At the r2SCAN molecular dynamics level, one impact of a neutral 5 eV F atom on bare W(110) surface (incident along the normal, on a line that passes 0.87 Å from W at the top and 0.84 Å from W 2.1 Å below the top, slab at 0 K, depths below the host's highest atom, negative above it) (remark: one trajectory, not a mean) shows an E_kin of the slab at 221.1 fs of 1.27 eV.

According to RPBE//r2SCAN+rVV10, the ligand transfer F* + Ga(NMe2)3 → NMe2* + GaF(NMe2)2, which hands NMe2 to a top Zr atom (originally bonded to 6 F) on β-ZrF4(-111) surface (1.80 nm² cell) (remark: not checked against measurements) has an adsorption energy of the reactant in the initial state, negative when bound of 0.15 eV, a ΔE (separated reactants → separated products) of 0.22 eV, a reaction energy before product desorption, relative to the separated reactants of 0.74 eV and an E_des of the gaseous product of -0.52 eV.

At the PBE0-D3(BJ)//ωB97X-D3(BJ) level, the gas-phase abstraction Rh(MeCp)(chd) + O → Rh(cyclo[C(CH2)CHCHCHCH])(chd) + OH (chd: 1,3-cyclohexadiene) (remark: the same calculation in ωB97M-V missed its lab check on activation energies; the saddle lies below the separated products; a far lower saddle may exist) shows a ΔH‡(298 K) relative to separated reactants on the triplet surface of -98.3 kJ/mol.

According to LAK on r2SCAN geometries, an O atom (bonded to 1 In and 2 Ga; 2.86 Å from the defect) at an O vacancy (charge +2; the missing O was bonded to 3 In and 1 Ga; nearest metals In at 2.4 Å, In at 2.4 Å, Ga at 2.5 Å, In at 2.6 Å and Ga at 3.1 Å) in amorphous indium-gallium oxide (1:1 In:Ga) (remark: such values missed their lab check; a learned potential made the glass; includes a lasting rearrangement of the glass) has a ¹⁷O QCC (C_Q) of 2.87 MHz.

According to r2SCAN+rVV10, the reaction Zn-O + H2S → Zn-SH + H-O of one molecule with one Zn-O bond in InGaZnO4 in the amorphous state (at one 1.92 Å bond picked as typical, with the attacked Zn bonded to 4 O, and the leaving O to 1 Ga, 1 Zn and 1 In at angles of 110° and 113° to the bond, in the product) (remark: a learned potential made the glass; other bonds change too) has a net Bader charge of the zinc atom under attack of 1.23 e, an atoms-in-molecules (AIM) net charge of the leaving oxygen of -1.30 e, a net Bader charge on the reacting molecule's S of -0.58 e and a partial charge (Bader) on the transferred H of 0.63 e.

At the HSE06 ΔSCF on r2SCAN geometries level, the F_O-Y_Ge complex in hexagonal GeO2 (charge 0, atom: O with 1 Ge at 1.71 Å and 1 Y at 2.08 Å, 2.1 Å from the defect) (remark: such values missed their lab check) shows an O 1s binding energy shift with respect to the pristine bulk of -1.63 eV.

At the DD-r2SCAN level, Li_Al in alpha-Al2O3 in R-3c (net spin 1 μB at charge +1 and 0 μB at charge 0) (remark: such values missed their lab check) shows an E_rel (q = +1, from the q = 0 geometry) of 1.56 eV, a Huang–Rhys factor in charge state +1, starting from the geometry of charge state 0 of 23, an effective phonon energy ħΩ in charge state +1, along the +1/0 configuration coordinate of 61 meV, an E_rel (q = 0, from the q = +1 geometry) of 1.73 eV, a Huang–Rhys factor in charge state 0, starting from the geometry of charge state +1 of 24 and an effective phonon energy ħΩ in charge state 0, along the +1/0 configuration coordinate of 66 meV.

At the DFT-PBEsol level, Sn segregant at the N-terminated Mo(110)/TiN(111) coincidence interface (one solute atom per 0.98 nm², matched at 14:13 surface cells, rotated by 0.8°, TiN strained by 0.2% and -2.7%) (remark: the same calculation in r2SCAN missed its lab check; an idealized interface, with no sites tried inside the TiN; the fracture surfaces are metastable) shows a Δ(2γ_int) per solute atom in the Rice-Wang model, solute on the Mo fracture surface (negative = embrittling) of -2.39 eV.

At the PBEsol on HSE06 geometries level, the Ti_Zr-O_i complex in baddeleyite (ZrO2) (charge +1, spin 1/2, about C1 symmetry, nucleus: Ti with 7 O at 1.87 to 2.35 Å, part of the defect, 2.98 Å from the atom with the most spin) (remark: transition-metal guests' couplings missed their lab check) shows a ⁴⁷Ti isotropic hyperfine coupling constant of 0.38 MHz and a dipolar hyperfine constant T for ⁴⁷Ti (A∥ = a_iso + 2T) of 0.09 MHz.

According to RPBE on rescaled r2SCAN geometries, a freestanding 0.48-nm-diameter nanowire oriented along the [110] direction of W2N in I41/amd (9 atoms per repeat, as W6N3) (remark: partly reconstructed from the ideal cut; functionals differ widely on its moments) has a density of states at the Fermi level of 0.452 states/(eV atom).

At the r2SCAN-D4/SMD//B3LYP-D4 level, the aqueous reaction step H3PO4 + In(OH)2(OInCl2(H2O))(H2O) → P(O)(OH)2(OInCl2(H2O)) + In(OH)3(H2O) (undissociated molecules at 1 mol/L in pure water, no explicit solvent) (remark: checked against only a few measurements) shows a reaction free energy at 25 °C of 5.5 kJ/mol.

According to DFT (LDA), a parallel bilayer of Bi2Se3 in AbCaB AbCaB stacking (sites lettered from the bottom, anions in capitals) (remark: not checked against measurements) has a vacuum-aligned VBM (upper-side vacuum) of -5.751 eV and a CBM energy referenced to the top-surface vacuum level of -5.288 eV.

At the r2SCAN+rVV10 + harmonic transition-state theory on rescaled rev-vdW-DF2 geometries and vibrations level, inward diffusion of S at the Si-terminated C54-TiSi2(111) surface (axes a < b < c, 1.5 S atoms/nm², from its most stable site on the surface to that up to 2.15 Å deep) (remark: not checked against measurements; the clean surface is partly reconstructed; the saddle leads to a state with a displaced host atom) shows a decimal logarithm of the rate constant k in reciprocal seconds at 200 °C of -27.2, a decimal logarithm of the rate constant k in reciprocal seconds at 300 °C of -20.2 and a decimal logarithm of the rate constant k in reciprocal seconds at 400 °C of -15.4.

According to DFT-HSE06, C_O-H complex near the a-HfO2/a-InGaZn4O7 interface (6.2 Å into the amorphous InGaZn4O7 from interface 1) (remark: one site in one model; one charge is only metastable; includes a wider rearrangement of the stack; an unsure charge correction; this method missed its lab check) has a +5/+4 trap level above the valence band edge of amorphous InGaZn4O7 of 4.03 eV.

According to r2SCAN molecular dynamics, the recoil ejection of SiF2 from the surface of rearranged form of amorphous SiO2 with OH, then modified (added HF: 2.8 per nm²) (kick along the outward normal to the group SiF2 as a whole, which has 2 Si-O bonds to the surface and whose Si lies 3.09 Å below the highest atom, 1.45 nm² cell at 0 K, one trajectory after a recoil of 20.83 eV, the departing fragment being the kicked atoms with any ligands that hung on them, less any that have broken away) (remark: a learned potential made the glass) has a restoring force acting on the outgoing fragment, t = 105.17 fs of -0.80 eV/Å.

At the DFT-r2SCAN level, the 14 O atoms (those within 4 Å of the defect) at an O vacancy holding one H (charge -1; as H on metal; the missing O was bonded to 1 In, 1 Ga and 2 Zn; nearest metals Ga at 1.8 Å, Zn at 1.8 Å, In at 2.4 Å, Zn at 2.4 Å and Ga at 2.6 Å) in amorphous multicomponent oxide with In, Ga and Zn cations in a mole ratio of 3:2:1 (remark: not checked against measurements; a learned potential made the glass; it may ionize in a larger cell; metals trap two of the electrons, and in HSE06 such forms are almost never as stable as charge +1; without the cell's charged background, about 0.2 eV higher per unit of positive charge) shows an average initial-state O 1s BE shift vs. the same atoms in the defect-free cell of 0.00 eV.

At the HSE06-D3(BJ)//r2SCAN+rVV10 level, the etch step F2(g) → F (on the site's own Si and its neighbour Si) + F (on the site's own Si), with the surface's Si-Si parted (the first reaction of F2 near the Si-Si back bond of (*Si)(*SiF)SiF2; once the site has reacted with 1 F2) on Si(110):F (1 F per top Si) (1.25 nm² cell) (remark: r2SCAN+rVV10 missed its lab check on barriers; another bond may react more easily) shows an Ea (from the adsorbed state) of 0.19 eV, a transition state energy ETS referenced to the free reactants of 0.14 eV, a ΔE‡_rev of 7.06 eV and an overall energy barrier (largest rise from any state to a later one) of 0.19 eV.

According to rev-vdW-DF2//r2SCAN+rVV10, fluorinated TiO2 anatase (101) carrying 5.2 atop and 5.2 bridging F per square nanometre, after each of 1.7 O per square nanometre was replaced by 2 F (1.16 nm² cell) (remark: a rebuilt layer, which a real surface needn't reach) has a vacuum-level shift ΔE_vac from the unmodified surface, with the slab-interior potential as reference of 0.09 eV.

According to harmonic transition-state theory on r2SCAN+rVV10//rev-vdW-DF2, the reaction Ru(C2H5)Cp(CO)2* → RuCp(CO)2* + C2H5* on Ru(0001) precovered with 5.0 C2H5 per nm² (1.59 nm² cell) (remark: the same calculation in rev-vdW-DF2 missed its lab check on clean surfaces' barriers; the layer rearranges into a higher form than its reference, and a lower one may exist; the search may have missed a lower arrangement of the layer; may be too fast, as any rise to the separated fragments isn't counted) has a base-10 logarithm of the forward reaction rate constant in s⁻¹ at 200 °C of 6.9, a base-10 logarithm of the forward reaction rate constant in s⁻¹ at 300 °C of 8.2 and a base-10 logarithm of the forward reaction rate constant in s⁻¹ at 400 °C of 9.1.

According to B3LYP-D4/C-PCM, the reaction of H3O⁺(aq) with the SiGe model cluster Ge(SiH3)2(OH)-SiH3 that hydrolyzes the Ge–Si bond (3 further explicit waters, etchant at 1 mol/L, direct path with no adduct) (remark: this method missed its lab check; probably too high, as the hydronium must stay beside the bond; ωB97M-V's barriers for Ge and SiGe are far above those from measured etch rates) has a free-energy increase ΔG at 25 °C between the two states identified by ωB97M-V as setting the barrier of 181.3 kJ/mol.

At the rev-vdW-DF2 level, the dissociation of Si3H8* into SiH3SiH2* and SiH3* on the Si-terminated TaSi2(10-12) slab precovered by N(CH3)2 at 3.9 per nm² (1.53 nm² cell) (remark: this method missed its lab check on clean surfaces' barriers; an adsorbed state may be short-lived; it may split as it lands; the surface itself rearranges; the layer rearranges into a higher form than its reference, and a lower one may exist; only an estimate, as no saddle converged) shows a barrier height from the adsorbed reactant to the transition state of 1.07 eV.

According to ωB97X-D3(BJ), the abstraction TS for Zn(C2H5)2(g) + CH3(g) → Zn(C2H4)(C2H5)(g) + CH4(g) (doublet path) has an imaginary frequency ν‡ (absolute value) of 1648 cm^-1, a Hirshfeld charge of the first reactant fragment of 0.04 e and a net spin population on the first reactant fragment of 0.47.

At the ωB97M-V/C-PCM//B3LYP-D4 level, the aqueous cleavage of the Si-O bond of SiH(SiH3)2-OH (a cluster model of silicon) by acid hydrolysis with H3O⁺ (3 further explicit waters, etchant at 1 mol/L, associative path) (remark: this method missed its lab check; probably too high, as the hydronium must stay beside the bond) shows an activation free energy at 25 °C (largest rise from the reactants or any earlier minimum) of 50.1 kJ/mol and a log10 of the Eyring rate constant per bond (s⁻¹) at 25 °C and 1 M etchant of 4.0.

According to r2SCAN on r2SCAN+rVV10 geometries, one Ar atom in non-crystalline SiOₓ of composition x = 1.5 (Si44O66 cell) (at one cell's bottleneck, in a ring of 7 Si and 5 O atoms, centred 2.28 Å from the nearest atom of the undisturbed glass, closest contact Ar to O 2.66 Å) (remark: not checked against measurements; the glass is a bond-switching model; the top is approximate, as no saddle converged) has a permeation barrier (highest point on the lowest-barrier path through the glass, relative to the free gas) of 1.51 eV and a diffusion activation energy ED (maximum along the most favourable pathway through the glass, measured from the most stable site) of 1.55 eV.